eta-carbide CCo2W4
functional: r2SCAN
magnetic moment at the Co site: 0.97 μ_B